DFT results

* Ba1 Mg2 S2 Te1 [Immm, orthorhombic]: mBEEF (remark: doubtful: it includes the strain energy of another functional's geometry) ΔE_mix vs. Immm BaMg2S3 and Immm BaMg2Te3 17.31 meV per atom
* Ba1 Mg2 S1 Te2 [Imm2, orthorhombic]: rVV10+SOC (remark: doubtful: it includes the strain energy of another functional's geometry) ΔE_mix vs. Immm BaMg2S3 and Immm BaMg2Te3 34.80 meV per atom